Calculated properties

LDA gives the point defect In(Hf) in HfSn3S7Te [P3m1] (site fraction 1/4) a D(E) averaged from about 0.4 eV below to about 0.4 eV above EF of 0.230 states/eV per atom.

GAM gives V3CrRh20 [Fmm2] a D(E) averaged from about 0.4 eV below to about 0.4 eV above EF of 1.235 states/eV per atom.

SG4 gives Ti12Zn3Sn [Im-3m] a D(E) averaged from about 0.4 eV below to about 0.4 eV above EF of 1.159 states/eV per atom and an energy relative to the composition-weighted average of Ti3Sn and Ti3Zn in their Pm-3m forms of -5.536 meV atom⁻¹.

PBEsol gives Ru4Co4Au [I4/mmm] a D(E) averaged from about 0.4 eV below to about 0.4 eV above EF of 1.345 states/eV per atom and an energy relative to the composition-weighted average of Ru4Au5 and Ru4Co5 in their I4/mmm forms of 37.83 meV atom⁻¹.

HSE06 gives the point defect Ca(Sc) in CrB-type ScSi (site fraction 1/14) a D(E) averaged from about 0.4 eV below to about 0.4 eV above EF of 0.388 states/eV per atom.

r2SCAN gives Ti4N [Cmmm] a D(E) averaged from about 0.4 eV below to about 0.4 eV above EF of 0.752 states/eV per atom.

r2SCAN gives RhMn3Se8 [P-3m1] a D(E) averaged from about 0.4 eV below to about 0.4 eV above EF of 0.337 states/eV per atom, a degree of spin polarisation around EF of 33.69 % and a largest atomic spin magnetic moment of 3.351 μB.

PBEsol gives a neutral Au vacancy (8-fold site) in MgAu6 [P4/mmm] (28-atom cell) a D(E) averaged from about 0.4 eV below to about 0.4 eV above EF of 0.273 states/eV per atom.

HSE06 gives a neutral La interstitial in La2ZnO2 [I4/mmm] (25-atom cell) a D(E) averaged from about 0.4 eV below to about 0.4 eV above EF of 0.356 states/eV per atom.

PBEsol predicts that the neutral point defect Ta(Nb) in Ta3NbC2N2 [P-6m2] (calculated in a cell of 32 atoms) has a D(E) averaged from about 0.4 eV below to about 0.4 eV above EF of 0.496 states/eV per atom.

r2SCAN gives the point defect Se(B) in AlB2-type MoB2 (site fraction 1/16) a D(E) averaged from about 0.4 eV below to about 0.4 eV above EF of 0.504 states/eV per atom.

r2SCAN+SOC predicts that the point defect Pd(Rh) in V6RhPt [Pm-3] (site fraction 1/4) has a D(E) averaged from about 0.4 eV below to about 0.4 eV above EF of 1.079 states/eV per atom.